| Crystal | Space group | Theory | Elastic constant (C11) [GPa] | Elastic constant (C12) [GPa] | Elastic constant (C13) [GPa] | Elastic constant (C33) [GPa] | Elastic constant (C44) [GPa] | Elastic constant (C66) [GPa] |
|---|---|---|---|---|---|---|---|---|
| Ti4FeZn3 | P4/mmm | r2SCAN | 186 | 85.3 | 105 | 139 | 94.4 | 84.1 |